Simulation summary

rev-vdW-DF2 run on CaRuAsF (P4/nmm), (100) surface, 8.1 Å film finished: electronic density of states near the Fermi level (within about 0.2 eV) = 0.374 states/eV per atom
DFT-HSE06 run on BaAu2Ga2 (I4/mmm, #139) finished: electronic density of states near the Fermi level (within about 0.4 eV) = 0.452 states/eV per atom
DFT-r2SCAN run on BaCdP2O7 (P-1, #2), neutral P_Cd, 44-atom cell finished: total magnetization of the cell = 1 μ_B, largest single-site spin moment (m_max) = 0.264 μ_B
r2SCAN+D4 run on GaAl4P2As3 (R3m, #160), neutral As_Ga, 70-atom cell, from the pure elements finished: formation energy E_f = 2.5 eV